DFT results

| crystal | case | functional | remark | energy of the crystal that it was cut from relative to the bulk monoclinic (P21/c) phase [meV per cation] |
|---|---|---|---|---|
| unsupported 8-cation-layer ZrO₂ (112) slab cleaved from the tetragonal P42/nmc phase | indices for (a, b, c) = (3.6, 3.6, 5.2) Å, 1 HCl(ads) per 37 Å² on each side | PBEsol on r2SCAN+rVV10 geometries | not checked against measurements | 78.7 |
| unsupported (011) nanosheet comprising 5 cationic layers of antipolar Pbca-Hf₀.₅Zr₀.₅O₂ | clean slab, Hf and Zr on alternating planes, indexed to a 10.0 × 5.2 × 5.1 Å bulk cell | r2SCAN+rVV10 | not checked against measurements | 21.6 |
| unsupported 6-cation-layer HfO₂ (001) slab cleaved from the tetragonal P42/nmc phase | indices for (a, b, c) = (3.6, 3.6, 5.2) Å, 2 HF(ads) per 25 Å² on each side | r2SCAN on r2SCAN+rVV10 geometries | not checked against measurements | 147.5 |